Calculated properties

WS2 (tungsten disulfide), 2D sheet / HSE06 / electron affinity 3.8 eV
MoSe2, sheet, two layers, turned 180°, Se over Mo / vdW-DF / electron affinity 4.1 eV
WSSe, sheet, two layers, parallel, Se over W / PBE (remark: doubtful) / electron affinity 4.7 eV
BiSnSbTe4, 2D sheet, parallel-stacked bilayer, Te on top of Bi / optB88-vdW (remark: doubtful) / electron affinity 4.7 eV